First-principles data

formula  space group  functional  enthalpy of formation [eV/atom]
TiNbO4  P21  PBEsol  -2.87